At the hybrid DFT (HSE06) level, ScCu4Zn (F-43m) shows a formation energy of -0.2 eV per atom.
According to hybrid DFT (HSE06), InScB2As4 (I-42m) (remark: doubtful: it includes the strain energy of another functional's geometry) has a formation energy of -0.1 eV per atom.
According to hybrid DFT (HSE06), Hf2Ru (P4/mmm) has a formation energy of -0.6 eV per atom.
According to DFT (PBEsol), PbSi4C5 (R3m) has a formation energy of 0.2 eV per atom.
According to hybrid DFT (HSE06), TiTaWAl (Pmmm) has a formation energy of -0.1 eV per atom.
According to r²SCAN+SOC, FrNS3 (R3m) (remark: doubtful: it includes the strain energy of another functional's geometry) has a formation energy of -0.1 eV per atom.
According to vdW-DF3-opt1, Sn3S2Se2Te2 (P3m1) has a formation energy of -0.3 eV per atom.
According to PET-MAD-S 1.6 (machine-learned potential), TlSbBr6 (C2/m) (remark: doubtful: it relaxed to a cell whose proportions differ from the given one's by over 8%) has a formation energy of -0.8 eV per atom.
At the DFT (PBEsol) level, LiPd2Ni9 (P-3m1) shows a formation energy of 0.0 eV per atom.
At the PET-OMat-S (machine-learned potential) level, Hf2ZnN (R-3m) shows a formation energy of -1.0 eV per atom.
At the SCAN+rVV10 level, B7N4As3 (I-4m2) shows a formation energy of -0.2 eV per atom.
According to PET-OMat-S (machine-learned potential), Cu2GeS4 (I-42m) has a formation energy of -0.2 eV per atom.
At the PET-MAD-S 1.6 (machine-learned potential) level, Ti2Ir2Rh3Pt (Fmmm) shows a formation energy of -0.8 eV per atom.
At the hybrid DFT (HSE06) level, HfNb2 (Cmcm) shows a formation energy of 0.1 eV per atom.
According to optB88-vdW, NaAgPtF6 (P312) has a formation energy of -1.8 eV per atom.
According to BLYP+SOC, Fr2SnCl4 (I4/mmm) has a formation energy of -1.6 eV per atom.